DFT results

## chlorine substituting for oxygen in amorphous indium gallium zinc oxide (In:Ga:Zn = 1:2:1), charge +1, as a chloride ion, with Cl bonded to Ga at 2.38 Å, Zn at 2.44 Å
r2SCAN results
remark: a learned potential made the glass
highest harmonic wavenumber of the defect's atoms, with the host held: 251 cm-1
Bader charge of that Cl: -0.65 e

## fluorine substituting for oxygen in amorphous indium gallium zinc oxide (In:Ga:Zn = 3:1:1), charge state +1, F⁻ ion bound to In (2.17 Å), In (2.31 Å) and In (2.51 Å)
r2SCAN results
remark: a learned potential made the glass
highest harmonic wavenumber of the defect's atoms, with the host held: 353 cm-1
Bader charge of that F: -0.81 e

## Cl on O's site in amorphous Ga-Zn oxide (Ga:Zn = 2:1), charge -1, as a chloride ion, with two electrons trapped near it, with Cl bonded to Zn at 2.31 Å, Ga at 2.38 Å
r2SCAN results
remark: a learned potential made the glass
highest harmonic wavenumber of the defect's atoms, with the host held: 292 cm-1
Bader charge of that Cl: -0.67 e

## one F atom replacing one O atom in amorphous Ga-Zn oxide (Ga:Zn atomic ratio 5:1), for the +1 charge state, with F as a fluoride anion, coordinated to Ga at 1.93 Å, Ga at 2.12 Å, Zn at 2.18 Å
r2SCAN results
remark: a learned potential made the glass
highest harmonic wavenumber of the defect's atoms, with the host held: 430 cm-1
Bader charge of that F: -0.80 e